Within RPBE on rescaled rev-vdW-DF2 geometries, Sb in place of one Ni atom in the top plane of the Ni-terminated δ-Ni2Si(100) surface (axes b < a < c) (remark: the same calculation in rev-vdW-DF2 missed its lab check on pure metals; reference state: run without spin, though it may be magnetic) is found to have a ΔE_seg (this site minus the equivalent site at 4.4 Å depth) of -3.96 eV.
Interstitial Li at the intrinsic stacking fault on (111) in ZnSe (space group F-43m) (charge +1) was studied in r²SCAN (remark: not checked against measurements), where its minimum segregation energy over sites in the planar fault, for the side of the polar fault on which the defect has the lower energy, negative if bound to the fault equals 0.010 eV and its minimum segregation energy over sites near the planar fault, for the side of the polar fault on which the defect has the lower energy, negative if bound to the fault equals 0.005 eV.
Hf_Cu at the ISF on the (111) plane in Cu (space group #225) was studied in PBEsol on r2SCAN geometries (remark: not checked against measurements), where its E_seg at the site nearest the fault plane, negative for binding equals -0.035 eV.
Ti-site Zr at a (001) planar stacking fault (SF) in TiSi2 (space group #70) (with a shift of 1/4[110], axes b < a < c) was studied in r²SCAN (remark: not checked against measurements), where its E_seg at the site nearest the fault plane, negative for binding equals -0.050 eV and its E_seg at the most stable site near the fault, negative for binding equals -0.071 eV.